At the r2SCAN level, AlAu2Ag in P63/mmc, #194 shows a formation energy from the elements of -0.19 eV per atom.
According to HLE17, Cu2AgPSe4 in I-42m, #121 has a conduction-band effective mass of 0.15 m₀.
According to PET-OMat-S (machine-learned potential), ZrCaB4 in P6/mmm, #191 (remark: without LO-TO splitting) has a highest-frequency Γ mode without LO–TO splitting of 722 1/cm.
According to r2SCAN, Cd3SnSe4 in I-42m has a lowest zone-center optical phonon frequency (negative if imaginary) of 32.42 1/cm.